{"compound": "rock-salt MgSe", "space_group": "Fm-3m", "method": "AFQMC", "atomisation energy per atom [eV/atom]": 3.586, "measured": "MgSe (phase not stated): cohesive energy 662 kJ/mol (heats of formation)"}
{"compound": "ordered Sn₀.₅Si₀.₅N", "space_group": "Ima2", "method": "AFQMC", "atomisation energy per atom [eV/atom]": 5.038}
{"compound": "Sb₂TeSeBr₂", "space_group": "Pm", "method": "AFQMC", "atomisation energy per atom [eV/atom]": 2.643}
{"compound": "CaCsHF₂", "space_group": "P4/mmm", "method": "AFQMC", "atomisation energy per atom [eV/atom]": 4.005}
{"compound": "Li₉SbAs₂", "space_group": "Immm", "method": "AFQMC", "atomisation energy per atom [eV/atom]": 2.740}
{"compound": "ZnLiNaTe₂", "space_group": "P3m1", "method": "AFQMC", "atomisation energy per atom [eV/atom]": 2.651}
{"compound": "BiSbP₂S₂", "space_group": "P1", "method": "AFQMC", "atomisation energy per atom [eV/atom]": 3.128}
{"compound": "NaHCl₂", "space_group": "C2/m", "method": "AFQMC", "atomisation energy per atom [eV/atom]": 2.838}
{"compound": "CsCaHCl2", "space_group": "P4/mmm", "method": "AFQMC", "atomisation energy per atom [eV/atom]": 3.475}
{"compound": "AlAuSe₂", "space_group": "C2/m", "method": "AFQMC", "atomisation energy per atom [eV/atom]": 3.755}
{"compound": "LiKSeO₄", "space_group": "Imm2", "method": "AFQMC", "atomisation energy per atom [eV/atom]": 3.848}
{"compound": "GaSi₃C₃N", "space_group": "Pm", "method": "AFQMC", "atomisation energy per atom [eV/atom]": 6.032}
{"compound": "lithia", "space_group": "Fm3̄m", "method": "AFQMC", "atomisation energy per atom [eV/atom]": 4.035, "measured": "cohesive energy 4.01 eV per atom (heats of formation)"}
{"compound": "SrTe₂", "space_group": "C2/c", "method": "AFQMC", "atomisation energy per atom [eV/atom]": 3.407}
{"compound": "PbSr₃O₄", "space_group": "Pm3̄m", "method": "AFQMC", "atomisation energy per atom [eV/atom]": 4.964}
{"compound": "ordered Ba₀.₅Sr₀.₅O₂", "space_group": "Cmmm", "method": "AFQMC", "atomisation energy per atom [eV/atom]": 4.502}